First-principles data

monoclinic Cs2GaH3P4O14(001) surface (P2_1/c), outermost layer O, subsurface H, from the bulk band edges / DFT-HSE06 / ionization potential (IP): 6.93 eV
Cu2InBSe4 (I-4), (102) surface, ending in half a plane of Se over Se and Cu2InBSe2, from the bulk band edges / DFT-r2SCAN / ionization potential (IP): 5.20 eV
trigonal Mo3Se4S2(0001) surface (P3m1), outermost layer S, subsurface Mo, S and Se, from the bulk band edges / r²SCAN+rVV10 / ionization potential (IP): 5.43 eV
LaIr3Si7 (R-3c), (11-23) surface, ending in Si over 2 Si, from the bulk band edges / DFT-r2SCAN / ionization potential (IP): 4.40 eV
monoclinic Ba2YAlO5(100) surface (P2_1/c), outermost layer O, subsurface Ba, from the bulk band edges / DFT-HSE06 / ionization potential (IP): 6.71 eV
triclinic C12H12Dy2N2O16(100) surface (P-1), outermost layer H (out of CH), subsurface H (out of HN), H, half a layer of O, N (out of HN), C, C, CHO (out of CH2O) and 2 O, from the bulk band edges / DFT-HSE06 (remark: 4f levels left out) / ionization potential (IP): 6.61 eV
Mg2ZnSeS2 (Cmc21), (100) surface, ending in S over Mg, from the bulk band edges / DFT-r2SCAN / ionization potential (IP): 6.45 eV
CuGaSeS (I212121), (110) surface, ending in CuGaSe2 over CuGaS2, from the bulk band edges / DFT-HSE06 / ionization potential (IP): 5.79 eV
triclinic sodium orthostannate(010) surface (P-1), outermost layer O, subsurface O and 2 Na, from the bulk band edges / DFT-HSE06 / ionization potential (IP): 7.30 eV
AlVO4 (C2221), (110) surface, ending in O over AlVO2, from the bulk band edges / DFT-HSE06 / ionization potential (IP): 9.55 eV
orthorhombic Ba5Se4S(001) surface (Immm), outermost layer half a layer of BaS, subsurface BaSe, from the bulk band edges / r²SCAN+rVV10 / ionization potential (IP): 4.36 eV
monoclinic Ag2ZnZr2F14(100) surface (C2/m), outermost layer F (out of AgF3), subsurface AgF2 (out of AgF3) and Zr, from the bulk band edges / DFT-r2SCAN / ionization potential (IP): 8.42 eV
orthorhombic BaBi2Se4(001) surface (Cmcm), outermost layer BaSe, subsurface Se, from the bulk band edges / r²SCAN+rVV10 / ionization potential (IP): 4.69 eV
monoclinic Y2SnTe4(40-1) surface (C2/m), outermost layer half a layer of Sn, subsurface Te, from the bulk band edges / DFT-HSE06 / ionization potential (IP): 4.74 eV
monoclinic BaW2O6(021) surface (C2/m), outermost layer 2 O, subsurface W, from the bulk band edges / DFT-HSE06 / ionization potential (IP): 4.65 eV
orthorhombic HgCdS2(100) surface (Pna2_1), outermost layer HgCdS2, subsurface HgCdS2, from the bulk band edges / DFT-HSE06 / ionization potential (IP): 6.35 eV